{"formula": "Co₄Ni₃Pt₃Cu₂ intermetallic", "sg": "I4/mmm, No. 139", "xc": "DFT-PBEsol", "mean density of states in a window of roughly ±0.4 eV centred on EF [states/eV per atom]": 1.002, "spin polarization near the Fermi level [%]": -52.02, "modulus of rigidity (Hill average) [GPa]": 99.97, "modulus of elasticity (Hill average) [GPa]": 262.1, "maximum phonon frequency at Γ (simulation cell) [cm⁻¹]": 269.8, "highest spin moment of any atom [μB]": 1.800}
{"formula": "HfTiMoCu intermetallic", "sg": "Imm2, No. 44", "xc": "AM05", "mean density of states in a window of roughly ±0.4 eV centred on EF [states/eV per atom]": 0.762}
{"formula": "calcium silver copper silicide (CaAgCuSi₂)", "sg": "F222, No. 22", "xc": "DFT-HSE06", "mean density of states in a window of roughly ±0.4 eV centred on EF [states/eV per atom]": 0.257}
{"formula": "ordered Sr₀.₅Ca₀.₅Ru₂P₂", "sg": "Cmmm, No. 65", "xc": "DFT (LDA)", "mean density of states in a window of roughly ±0.4 eV centred on EF [states/eV per atom]": 0.310, "modulus of rigidity (Hill average) [GPa]": 82.94, "modulus of elasticity (Hill average) [GPa]": 198.3, "maximum phonon frequency at Γ (simulation cell) [cm⁻¹]": 422.2, "Voigt-Reuss-Hill Poisson ratio ν_VRH": 0.196, "longitudinal wave velocity of the polycrystalline aggregate [km s⁻¹]": 5.688}
{"formula": "Mg₄PbPt₂SnSr₂", "sg": "Amm2, No. 38", "xc": "AM05", "mean density of states in a window of roughly ±0.4 eV centred on EF [states/eV per atom]": 0.546}
{"formula": "ordered ScTiSi₀.₇₅Ge₀.₂₅", "sg": "I4mm, No. 107", "xc": "r²SCAN+SOC", "mean density of states in a window of roughly ±0.4 eV centred on EF [states/eV per atom]": 0.797, "ScTiSi–ScTiGe mixing energy (P4/nmm endmembers as reference) [meV per atom]": -0.113}
{"formula": "Rh₃Cu₆InSn₂ intermetallic", "sg": "C2/m, No. 12", "xc": "r²SCAN+D3(BJ)-ATM", "mean density of states in a window of roughly ±0.4 eV centred on EF [states/eV per atom]": 0.353, "RhCu₂In–RhCu₂Sn mixing energy (P4/mmm endmembers as reference) [meV per atom]": -6.947}
{"formula": "ordered Mo₀.₅W₁.₅Nb", "sg": "P4/mmm, No. 123", "xc": "SG4", "mean density of states in a window of roughly ±0.4 eV centred on EF [states/eV per atom]": 0.499}